First-principles data

the reaction SiCl3N(CH3)2* → N(CH3)2* + SiCl3* on Co/Si-terminated CoSi2(110); rev-vdW-DF2 (remark: not checked against measurements); ΔE_rxn (species adsorbed separately) -1.00 eV
reaction Ti(CH3NCH2)(N(CH3)2)Cl2* → Ti(N(CH3)2)Cl2* + CH3NCH2* on Si-terminated C49-TiSi2(021) (axes a < c < b); RPBE//rev-vdW-DF2 (remark: this method puts whole depositions too far uphill); ΔE_rxn (species adsorbed separately) -0.22 eV
N2H4(ads) → NH2NH(ads) + H(ads) on Mo(321) at a CH2CHCH2 precoverage of 2.7 nm⁻², 1.11 nm² of surface per periodic cell; optB88-vdW//rev-vdW-DF2 (remark: not checked against measurements; the layer rearranges into a higher form than its reference, and a lower one may exist); ΔE_rxn (species adsorbed separately) -0.94 eV
the reaction CH2NH* → CH2* + NH* on Al/Ru-terminated RuAl(110); r²SCAN+rVV10//rev-vdW-DF2 (remark: not checked against measurements; the slab's lower magnetic state isn't used); ΔE_rxn (species adsorbed separately) -0.52 eV
otherwise H-terminated Ge(111), reaction CH3* + H* → CH4(g) (recombinative desorption) at two neighbouring top atoms (Ge-CH3 and Sn-H), cell cross-section 1.25 nm² parallel to the surface; rev-vdW-DF2//r²SCAN+rVV10 (remark: not checked against measurements); ΔE_rxn (separated products) 0.46 eV; reaction energy to the adsorbed products, before desorption 0.30 eV; desorption energy of the gaseous product 0.16 eV
bare Ge(100), with buckled dimers (p(2×2)), reaction InMe2* → InMe* + Me* (further dissociation; following InMe3 → InMe2* + Me*; the grafted In is bonded to two Ge of the surface), cell cross-section 1.28 nm² parallel to the surface; r²SCAN+rVV10 (remark: not checked against measurements); reaction energy -0.75 eV; ΔE to the best-site product found -1.08 eV
Al(CH2CHCH2)Cl* → AlCl* + CH2CHCH2* on Al-terminated NiAl(100); rev-vdW-DF2 (remark: this method puts whole depositions too far uphill); ΔE_rxn (species adsorbed separately) -0.76 eV
MoO(HCl)(NH2)Cl3* dissociation to MoO(NH2)Cl3* + HCl* on β-Mo2N(001) (Mo/N termination); rev-vdW-DF2 (remark: this method puts whole depositions too far uphill); ΔE_rxn (species adsorbed separately) -2.07 eV
CHCC* dissociating to CCC* + H* on Al/Cu-terminated η2-CuAl(001) (b < c < a); optB88-vdW//rev-vdW-DF2 (remark: not checked against measurements); ΔE_rxn (species adsorbed separately) 1.38 eV
amorphous phosphosilicate with a 1:8 phosphorus-to-silicon atom ratio (represented by Si32P4O74), reaction P-O + CH3OH → P-OCH3 + H-O of one molecule with one P-O bond, at a representative 1.56 Å P–O bond, attacked P coordinated by 4 O, leaving O by 1 P and 1 Si, P–O–Si angle 124°; PBE0-D3(BJ) on r²SCAN+rVV10 geometries (remark: the same calculation in r2SCAN+rVV10 missed its lab check on reaction energies; the glass is a bond-switching model; the search may have missed a lower form); Δ_rE relative to the infinitely separated molecule and glass, negative if exoergic 1.28 eV
Al3O3N (amorphous), reaction Al-O + HCl → Al-Cl + H-O of one molecule with one Al-O bond, for one 1.7 Å Al–O bond selected for low product energy, attacked Al coordinated by 4 O, leaving O by 2 Al, Al–O–Al angle 166°; r²SCAN+rVV10 (remark: this method missed its lab check on reaction energies; a learned potential made the glass; other bonds change too; the search is unsure in glasses with a metal; the molecule falls apart with no barrier; the attacked bond doesn't fully break); Δ_rE relative to the infinitely separated molecule and glass, negative if exoergic 0.11 eV
SiO2(101) (α-cristobalite, 4.9 single silanols/nm²), reaction O-H* + Sn(iPr)(NMe2)3 → O-Sn(iPr)(NMe2)2* + HNMe2 (first ligand exchange), calculated in a cell of 1.63 square nanometers; HSE06-D3(BJ)//r²SCAN+rVV10 (remark: not checked against measurements; other bonds change too); reaction energy from separated reactants to separated products -1.55 eV; ΔE_rxn from separated reactants to products still adsorbed on the surface -2.04 eV; desorption energy of the gas-phase product 0.49 eV